With r2SCAN, we obtain for an O atom (bonded to 1 In and 2 Ga; 3.21 Å from the defect) at an O vacancy (charge +2; the missing O was bonded to 2 In and 1 Ga; nearest metals In at 2.3 Å, Ga at 2.9 Å, In at 3.0 Å, Ga at 3.7 Å and Ga at 3.8 Å) in InGaZnO$_{4}$ (amorphous) (remark: not checked against measurements; a learned potential made the glass; without the cell's charged background, about 0.2 eV higher per unit of positive charge; with the core hole its sign may differ) a ΔE$_{B}$(O 1s, initial state) with respect to the pristine-film O average of -0.01 eV and an initial-state O 1s core-level shift (CLS) from the same atom's binding energy in the pristine structure of -0.01 eV.